{"compound": "Cl3IN3Zr3", "space_group": "C2/m, No. 12", "method": "r²SCAN+rVV10", "volume per atom [Å³/atom]": 22}
{"compound": "AgNbO3", "space_group": "I4/mcm", "method": "r2SCAN", "E_f [eV per atom]": -2.1}
{"compound": "O23S6Sc4", "space_group": "P1, No. 1", "method": "r2SCAN", "computed smallest direct gap [eV]": 4.43}
{"compound": "O4PRb3", "space_group": "I-42m, No. 121", "method": "HSE06", "computed band gap [eV]": 4.9}
{"compound": "ZnCoSi2O6", "space_group": "R3", "method": "r²SCAN+U", "volume per atom [Å³/atom]": 16}
{"compound": "NTa", "space_group": "P6_3/mmc, No. 194", "system": "treated as non-magnetic", "method": "r2SCAN", "computed band gap [eV]": 0.0, "lab value": "NTa (ε, hexagonal B35): band gap 0 eV (a metal, no gap)"}
{"compound": "BiO5Rb5", "space_group": "P1, No. 1", "method": "HSE06", "computed smallest direct gap [eV]": 2.68}
{"compound": "CuLi3O4Si", "space_group": "Fmm2, No. 42", "method": "r2SCAN", "E_f [eV per atom]": -2.1}
{"compound": "MgNbAu2Sn2", "space_group": "I-42d", "method": "r2SCAN", "volume per atom [Å³/atom]": 22}
{"compound": "LuO6SbSn", "space_group": "P312, No. 149", "method": "r2SCAN", "magnetization M [μB/atom]": 0.0}
{"compound": "Co2Ti5V", "space_group": "P4/mmm, No. 123", "method": "r2SCAN", "volume per atom [Å³/atom]": 15}
{"compound": "Ba2CrO6Os", "space_group": "Fm-3m, No. 225", "method": "r2SCAN", "volume per atom [Å³/atom]": 13}
{"compound": "F3IO", "space_group": "Cm, No. 8", "method": "HSE06", "computed band gap [eV]": 4.7}
{"compound": "Be2ClI3", "space_group": "C2, No. 5", "method": "r²SCAN+rVV10", "theoretical density [g/cm3]": 4.02, "formation energy with respect to competing phases [meV/atom]": 34, "E_coh [eV per atom]": 3.12}
{"compound": "BrClCs2F4Os", "space_group": "Fmm2, No. 42", "method": "r²SCAN+rVV10", "maximum on-site magnetic moment [Bohr magnetons]": 0.97, "saturation magnetization [T]": 0.00, "ferromagnetic stabilization energy relative to the lowest competing magnetic order [meV per magnetic atom]": -3}
{"compound": "Zr3Os4Si2", "space_group": "P-62m", "method": "PBE", "magnetization M [μB/atom]": 0.0}
{"compound": "Br2Cl7Fe2Rb3", "space_group": "C2/m, No. 12", "system": "element: Fe", "method": "r²SCAN+U+V", "average Hubbard interaction ⟨U⟩ by the linear-response (LR) method at the r2SCAN level [eV]": 4.00, "metal–ligand ⟨V⟩ (LR, r2SCAN) [eV]": 0.04}
{"compound": "Br6LaTl3", "space_group": "Pmc2_1, No. 26", "method": "PBE", "volume per atom [Å³/atom]": 36}
{"compound": "CaTiO3", "space_group": "R3c", "method": "r2SCAN", "theoretical density [g/cm3]": 3.98, "formation energy with respect to competing phases [meV/atom]": 10, "E_coh [eV per atom]": 6.50, "lab value": "CaTiO3 (orthorhombic perovskite, Pnma): density 4.03 g/cm³"}
{"compound": "Li2SrCa2O4", "space_group": "P63/mmc", "method": "r2SCAN", "theoretical density [g/cm3]": 3.60, "formation energy with respect to competing phases [meV/atom]": 47, "E_coh [eV per atom]": 4.98}
{"compound": "FeSb2Sc6", "space_group": "P-62m, No. 189", "method": "r2SCAN", "N(EF) divided by the mean N(E) on the emptier side": 0.72, "average electronic DOS on the emptier side of EF [per eV per atom]": 0.90}
{"compound": "C2HfW", "space_group": "R-3m, No. 166", "method": "r2SCAN", "E_f [eV per atom]": -0.5}
{"compound": "GdN4NbV", "space_group": "Amm2, No. 38", "method": "r2SCAN", "magnetization M [μB/atom]": 0.9}
{"compound": "La(OH)3·5H2O", "space_group": "Cm, No. 8", "method": "r²SCAN+rVV10", "E_f [eV per atom]": -1.4}